DFT results

## a-HfO2 with F coverage of 6.7 nm⁻², surface Hf atom (bonded to F and 5 O, and to O of the adsorbate; 3.3 Å below the adsorbate-free surface's top heavy atom) beside reacted acetic acid (split into C2H3O2 (on Hf) and H (on O)), coverage 0.84 per nm²
r2SCAN ΔSCF on r2SCAN+rVV10 geometries results
remark: its lab check passed, but had no case like this; one small patch, and a learned potential made the glass; the surface is metastable, as it has a lower form; its calibration, in a metal, may not carry over; other products may be lower; less sure for a transition metal in a compound
core-level Hf 4f7/2 binding energy (from the vacuum level of the adsorbate-free surface, calibrated to one measured line): 22.18 eV